First-principles data

| Crystal | Case | Functional | Remark | Vertical emission energy for radiative hole capture at charge state +1 [eV] | Optical ionization energy (vertical) for hole detrapping from charge +2 [eV] |
|---|---|---|---|---|---|
| monoclinic hafnium dioxide | Ir_Hf, total magnetization (μB): 3 for q = +2, 2 for q = +1, metastable minimum for q = +1 | DD-r²SCAN | the spin is unsure; the host also self-traps holes; such values missed their lab check | 0.44 | 2.15 |